| Crystal | System | Functional | Remark | Bader charge on the reacting H atom in the transition state [e] | Bader charge on the reacting Hf atom in the transition state [e] |
|---|---|---|---|---|---|
| OH-terminated amorphous HfO₂ (6.7 OH nm⁻²) | reaction [C7H17NO2Si]H* + Hf(NMe2)4 → [C7H17NO2Si]Hf(NMe2)3* + HNMe2 (Hf(NMe2)4 = tetrakis(dimethylamido)hafnium) at a full inhibitor layer of (3-aminopropyl)triethoxysilane (bound by APTES + H* → SiC7H18NO2* + C2H6O; 1.7 per nm²), less one molecule per cell,, simulation cell cross-section 1.19 nm² | r2SCAN+rVV10 | one patch of a glass that a learned potential made; the reference layer relaxed to a lower form | 0.47 | 2.40 |